Calculated properties

Q: What does HSE06 hybrid DFT give for Sr16Ge3As2Te7 in P1?
A: The calculated direct band gap is 1.63 eV and the calculated E_g^SOC is 1.51 eV.

Q: What does r2SCAN+D4 give for Sb₄As₂Te₃ in P-3m1?
A: The calculated energy band gap is 0.0 eV.

Q: What does r2SCAN meta-GGA give for MgW₂N₄ in Pnnm?
A: The rigidity modulus is 70 GPa and the Young modulus is 188 GPa.

Q: What does r2SCAN meta-GGA give for a Sc₄AsSe₄(001) slab in I4/m?
A: The r2SCAN-calculated energy of nondissociative adsorption of H₂ is -0.18 eV.

Q: What does HSE06 hybrid DFT give for Li₂Sc₃Ti₄N₉ in C2/m?
A: The E_form is -1.7 eV atom⁻¹.

Task: estimate the r2SCAN+rVV10 result for MgAl2S4 in P-3m1.
Answer: bulk modulus B_0 43 GPa

Q: What does r2SCAN meta-GGA give for TaNbC in P-3m1?
A: The rigidity modulus is 129 GPa and the Young modulus is 331 GPa.

In the lab, Fe3Al2Si3O12 (Ia-3d) shows a formation enthalpy of -5264.7 kJ/mol (almandine, 298 K).
Task: estimate the r2SCAN meta-GGA result for almandine (Fe₃Al₂Si₃O₁₂).
Answer: E_form -2.6 eV atom⁻¹

Q: What does r2SCAN meta-GGA give for Lu3SiC in Cmcm?
A: The mean atomic volume is 20 Å3/atom.

Task: estimate the r2SCAN meta-GGA result for ScRhB₂ in Pnma.
Answer: magnetic moment per atom 0.0 μB per atom

Measurements on Y2Mo3O12 (phase not stated) find an optical gap of 4.1 eV (undoped, sol-gel sample, absorbs water, optical absorption).
Task: estimate the DD-r2SCANH with spin-orbit coupling result for Y₂Mo₃O₁₂ in C2/c.
Answer: calculated energy band gap 5.6 eV

Task: estimate the r2SCAN meta-GGA result for the (11-23) surface of Ca21HgSn6Te28 in R-3 (remark: may be polar).
Answer: surface energy σ 0.4 J/m²

Task: estimate the r2SCAN meta-GGA result for WMo₂GaSi₅ in C2.
Answer: mass per unit volume 7.94 g/cm³, E_coh per atom 5.39 eV atom⁻¹ and DOS at E_F 0.264 per eV per atom

Q: What does r2SCAN meta-GGA give for LiTiB3 in R-3m?
A: The rigidity modulus is 69 GPa and the Young modulus is 161 GPa.

Q: What does r2SCAN+rVV10 give for rock-salt ErSb in Fm-3m (remark: 4f moments left out)?
A: The magnetic moment per atom is 0.0 μB per atom.

Q: What does r2SCAN meta-GGA give for Tl₂SbF₇ in P-1?
A: The rigidity modulus is 6 GPa and the Young modulus is 15 GPa.

Q: What does r2SCAN+rVV10 give for Pt11Bi16I6 in P4212?
A: The calculated energy band gap is 0.0 eV.

Q: What does r2SCAN+rVV10 give for the (201) surface of RaCO3 in Pmmn?
A: The surface energy σ is 0.6 J/m².

Task: estimate the r2SCAN meta-GGA result for a Li₆CuAl₂(11-23) slab in R-3m.
Answer: surface energy σ 0.8 J/m²

Task: estimate the r2SCAN meta-GGA result for BiZn₂Ta₃O₁₂ in P-42₁m.
Answer: rigidity modulus 81 GPa and Young modulus 212 GPa

Q: What does r2SCAN+rVV10 give for Y2TeSe in P63/mmc?
A: The bulk modulus B_0 is 78 GPa.

In the lab, AlTaO4 (alumotantite, Pbcn) shows a density of 7.47 g/cm³.
Task: estimate the r2SCAN meta-GGA result for AlTaO4 in Cmmm.
Answer: mass per unit volume 7.29 g/cm³, E_hull (compound itself excluded from the hull) 57 meV atom⁻¹ and E_coh per atom 6.97 eV atom⁻¹

Q: What does r2SCAN+rVV10 give for Ca₄GeSeS₄ in P2₁/m?
A: The E_form is -2.0 eV atom⁻¹.

Task: estimate the a learned potential result for Ag5AlTe4 in P1 (pair: Ag Al).
Answer: minimum MLIP antisite pair formation energy (cells relaxed with the MLIP, not with DFT) 0.40 eV and MLIP energy of the most stable alternative ordering relative to the crystal (smallest cells, or any cell if clearly below the crystal, relaxed with the MLIP but not DFT) 54 meV atom⁻¹